compound; case; method; remark; result
fcc Cu(111) / ≈5 Å melt-quenched a-TaN / fcc Cu(111); mean of 3 small samples, listed from the bottom up, close-packed rows parallel, the two leads aligned; r²SCAN; "this method missed its lab check; a learned potential made the glass; the film has reacted with the leads"; "rigid work of separation (at the weakest rigid cut) 2.61 J/m²; relaxed work of separation (at the weakest rigid cut) 1.81 J/m²"
bcc Mo(110) / about 7 Å of melt-quenched MoO2 / hcp Ru(0001) junction; the lowest in energy of 3 small samples, listed from the bottom up, matched at 14:15 surface cells, strained by up to 1.4%, each crystal's close-packed rows turned from the last one's by 11°; PBEsol; "the same calculation in r2SCAN missed its lab check; a learned potential made the glass; the film has reacted with the leads"; "rigid work of separation (at the weakest rigid cut) 2.26 J/m²; relaxed work of separation (at the weakest rigid cut) 0.88 J/m²; rigid work of separation (between the lower Mo and the MoO2) 8.19 J/m²; rigid work of separation (between the MoO2 and the upper Ru) 5.15 J/m²"